formula & symmetry & method & result & observed \\
\hline
RaAl2F8 & I-42m & r2SCAN & density ρ 4.54 g/cc; energy relative to the most stable decomposition products 9 meV per atom; energy of cohesion 5.39 eV per atom & - \\
half-Heusler ZrRhBi & - & rev-vdW-DF2 & density ρ 10.18 g/cc; energy relative to the most stable decomposition products -143 meV per atom & - \\
ordered Rb0.5K0.5LaTi2O6 & Amm2 & r2SCAN & density ρ 5.39 g/cc; energy relative to the most stable decomposition products 6 meV per atom; energy of cohesion 6.44 eV per atom & - \\
SrBiAlO4 & Cm & r2SCAN & density ρ 7.23 g/cc; energy relative to the most stable decomposition products 75 meV per atom; energy of cohesion 5.24 eV per atom & - \\
Ag4BrF2 & P4/mmm & r²SCAN+rVV10 & density ρ 7.41 g/cc; energy relative to the most stable decomposition products 201 meV per atom; energy of cohesion 2.90 eV per atom; N(EF) 0.23 per eV per atom & - \\
SrPt & P63/mmc & PBE & density ρ 8.33 g/cc; energy relative to the most stable decomposition products -23 meV per atom; energy of cohesion 4.39 eV per atom; N(EF) 0.34 per eV per atom & - \\
Na2TeO3 (sodium tellurite) & P21/c & r²SCAN+rVV10 & density ρ 4.23 g/cc; energy relative to the most stable decomposition products 33 meV per atom; energy of cohesion 3.85 eV per atom & - \\
LiAlCl4 (lithium tetrachloroaluminate) & I-4 & r2SCAN & density ρ 1.82 g/cc; energy relative to the most stable decomposition products -30 meV per atom; energy of cohesion 3.63 eV per atom & - \\
L10 iron palladium & - & r2SCAN & density ρ 9.84 g/cc; energy relative to the most stable decomposition products 3 meV per atom; energy of cohesion 4.50 eV per atom; N(EF) 0.61 per eV per atom & - \\
LiIr2Zn & Fm-3m & r2SCAN & density ρ 14.75 g/cc; energy of cohesion 4.31 eV per atom; N(EF) 1.044 per eV per atom & - \\
Mg2HgGa & Fm-3m & PBEsol & density ρ 6.77 g/cc; N(EF) 0.38 per eV per atom & - \\
ZrSnSe4 & Cmc21 & r²SCAN+rVV10 & density ρ 5.48 g/cc; energy relative to the most stable decomposition products 49 meV per atom; energy of cohesion 4.33 eV per atom & - \\
LiMoBeB2 & I-4m2 & r2SCAN & density ρ 5.11 g/cc; energy relative to the most stable decomposition products 227 meV per atom; energy of cohesion 4.78 eV per atom; N(EF) 0.31 per eV per atom & - \\
MgBe2Cl6 & C222 & r²SCAN+rVV10 & density ρ 2.14 g/cc; energy of cohesion 3.76 eV per atom & - \\
Ac2Se & P4/nmm & PBE & density ρ 7.74 g/cc; energy relative to the most stable decomposition products 87 meV per atom; energy of cohesion 4.48 eV per atom; N(EF) 1.30 per eV per atom & - \\
PtP2I2 & P21/c & r²SCAN+rVV10 & density ρ 6.11 g/cc; energy relative to the most stable decomposition products 87 meV per atom; energy of cohesion 3.62 eV per atom & - \\
Li2La2AsI5 & Cmmm & r²SCAN+rVV10 & density ρ 4.69 g/cc; energy relative to the most stable decomposition products 196 meV per atom; energy of cohesion 3.63 eV per atom & - \\
LiGaF4 & Cmmm & r²SCAN+U & density ρ 4.06 g/cc & - \\
Rb2HfI6 & P4/mnc & r²SCAN+rVV10 & density ρ 4.93 g/cc; energy relative to the most stable decomposition products -49 meV per atom; energy of cohesion 3.28 eV per atom & - \\
Y2PdPt & Fm-3m & PBEsol & density ρ 9.65 g/cc; N(EF) 0.57 per eV per atom & - \\
PdSeS & P3m1 & r²SCAN+rVV10 & density ρ 6.49 g/cc; energy relative to the most stable decomposition products 51 meV per atom; energy of cohesion 3.69 eV per atom; N(EF) 0.35 per eV per atom & - \\
CsRb2(BH4)3 & Imm2 & r2SCAN & density ρ 1.87 g/cc; energy relative to the most stable decomposition products 17 meV per atom; energy of cohesion 3.15 eV per atom & - \\
spinel cadmium indium sulfide & - & r2SCAN & density ρ 4.80 g/cc; energy relative to the most stable decomposition products -35 meV per atom; energy of cohesion 3.34 eV per atom & density = 4.93 g/cm³ (spinel) \\
PbPdSi(P2O7)2 & P21/m & r²SCAN+rVV10 & density ρ 4.67 g/cc; energy relative to the most stable decomposition products -7 meV per atom; energy of cohesion 5.41 eV per atom & - \\
Li4IrH4 & I4/m & r²SCAN+rVV10 & density ρ 4.64 g/cc; energy relative to the most stable decomposition products 4 meV per atom; energy of cohesion 3.05 eV per atom; N(EF) 0.12 per eV per atom & - \\
NdRu2Si2 & I4/mmm & r2SCAN & density ρ 7.75 g/cc; energy relative to the most stable decomposition products -173 meV per atom; N(EF) 0.41 per eV per atom & - \\
RbSrSb & P4/nmm & r²SCAN+rVV10 & density ρ 3.63 g/cc; energy relative to the most stable decomposition products 29 meV per atom; energy of cohesion 2.81 eV per atom & - \\
LiH (lithium hydride) & P-6m2 & r2SCAN & density ρ 0.79 g/cc; energy relative to the most stable decomposition products 119 meV per atom; energy of cohesion 2.31 eV per atom & LiH (Fm-3m): cohesive energy = 467.56 kJ/mol, or 2.423 eV per atom (298 K); LiH (rock salt, Fm-3m): density = 0.77 g/cm³ (X-ray density) \\
Na2(BF4)F & I41/amd & r²SCAN+rVV10 & density ρ 2.43 g/cc; energy relative to the most stable decomposition products 51 meV per atom; energy of cohesion 4.72 eV per atom & - \\
NaPd7H2 & Fm-3m & r2SCAN & density ρ 10.09 g/cc; energy relative to the most stable decomposition products 22 meV per atom; energy of cohesion 3.54 eV per atom; N(EF) 1.02 per eV per atom & - \\
Ba2CuPO & P63/mmc & r2SCAN & density ρ 5.70 g/cc; energy relative to the most stable decomposition products 26 meV per atom; energy of cohesion 4.45 eV per atom & - \\
CaYCuAs2 & P63mc & r2SCAN & density ρ 5.19 g/cc; energy relative to the most stable decomposition products 25 meV per atom; energy of cohesion 4.44 eV per atom; N(EF) 0.02 per eV per atom & - \\